Simulation summary

alpha-Al₂O₃, oxygen vacancies, N_defect = 1e20 cm^-3, charge state +2, free-carrier scattering omitted by r²SCAN + T-matrix and Boltzmann transport (remark: this method missed its lab check on dopants that give free carriers; the defect's scattering is probably a little low; a lower structure may have been missed; this charge state may not be the stable one) → in-plane (⊥ c) lattice thermal conductivity at 300 K 32.4 W/(m K), lattice contribution to the thermal conductivity in the c direction at 300 K 33.4 W/(m K)
C [Fd3̄m, No. 227], Mgᵢ defect, N_defect = 1e20 cm^-3, charge state +2, free-carrier scattering omitted by HSE06 (partly with r²SCAN force constants) + T-matrix and Boltzmann transport (remark: the same calculation in r2SCAN missed its lab check on dopants that give free carriers; from a small supercell, whose images affect the defect strongly) → κ_L (300 K, boundary MFP 20 nm) 56.3 W/(m K), κ_L (300 K, boundary MFP 100 nm) 132 W/(m K), κ_L (300 K, boundary MFP 1000 nm) 258 W/(m K)
bixbyite In₂O₃ [Ia3̄, No. 206], Li_{In} defect, In position of site symmetry C2, defect charge -2, defect density 1E20/cm³, electron-phonon scattering not included by HSE06 (partly with r²SCAN force constants) + T-matrix and Boltzmann transport (remark: the same calculation in r2SCAN missed its lab check on dopants that give free carriers; the defect's scattering is probably a little low; the change in the bonds probably reaches beyond the atoms calculated; rough, as an atom is too loosely held to be harmonic) → κ_L (300 K, defect IFC perturbation only) 8.89 W/(m K)
rock-salt MgO, La_{Mg} defect, N_defect = 1e20 cm^-3, charge state +1, free-carrier scattering omitted by PBEsol (partly with r²SCAN force constants) + T-matrix and Boltzmann transport (remark: the same calculation in r2SCAN missed its lab check on dopants that give free carriers) → κ_L (300 K, defect mass perturbation only) 43.3 W/(m K)
ZB GaAs, Al_{Ga} defect, defect conc. 1E20/cm³, charge 0 by PBEsol (partly with r²SCAN force constants) + T-matrix and Boltzmann transport (remark: the same calculation in r2SCAN missed its lab check) → κ_L (300 K, defect mass perturbation only) 32.5 W/(m K), κ_L (300 K, defect IFC perturbation only) 35.6 W/(m K)
zinc-blende InP [F4̄3m, No. 216], As_{In} defect, N_defect = 1e20 cm^-3, charge state +2, free-carrier scattering omitted by r²SCAN + T-matrix and Boltzmann transport (remark: this method missed its lab check on dopants that give free carriers) → κ_L (300 K, defect mass perturbation only) 48.2 W/(m K)
4H-SiC [P6₃mc, No. 186], As_{Si} defect, 1×10²⁰ cm⁻³ defects of charge +1 on quasi-cubic Si sites of the 4H lattice, ignoring scattering by free carriers by HSE06 (partly with r²SCAN force constants) + T-matrix and Boltzmann transport (remark: the same calculation in r2SCAN missed its lab check on dopants that give free carriers; the defect's scattering is probably a little low) → in-plane (⊥ c) lattice thermal conductivity at 300 K 254 W/(m K), lattice contribution to the thermal conductivity in the c direction at 300 K 223 W/(m K)
diamond cubic Si [Fd3̄m, No. 227], Ta_{Si} defect, charge-neutral paramagnetic centers with 1 unpaired electron, N_def = 1×10^20 cm^-3 by r²SCAN + T-matrix and Boltzmann transport (remark: this method missed its lab check; leaves out scattering by the defect's spin or reorientation; rough, as its electronic state depends on the k-points; sensitive to a small gap between the defect's levels) → κ_L (300 K, defect mass perturbation only) 61.0 W/(m K), κ_L (300 K, defect IFC perturbation only) 71.7 W/(m K)